When In3P2As (Cm) is calculated with PBEsol, the B0 is 63 GPa.
We ran PBEsol on Nb2Ta4Mo3 (P-3m1) (remark: without LO-TO splitting) and found that its highest phonon wavenumber at q = 0 (without LO–TO splitting) is 227 cm-1.
We ran BLYP on HfSeH2 (R3m) (remark: without LO-TO splitting) and found that its highest phonon wavenumber at q = 0 (without LO–TO splitting) is 1319 cm-1.
We ran HSE06+BSE on C (Fd-3m) (+3% biaxial strain in the (110) plane, other dimensions held) and found that its refractive index at 589 nm including excitonic effects is 2.540. In experiments on unstrained C (diamond, Fd-3m), the refractive index is 2.417 (average index).